DFT results

NbWSi4 in C2/m, (100)-oriented surface, d_slab = 8.0 Å / rev-vdW-DF2 (remark: doubtful: it includes the strain energy of another functional's geometry) / surface energy: 2.23 J/m²
ScGa in Pm-3m, (110)-oriented surface, d_slab = 4.7 Å / PET-MAD-S 1.6 (machine-learned potential) / surface energy: 1.21 J/m²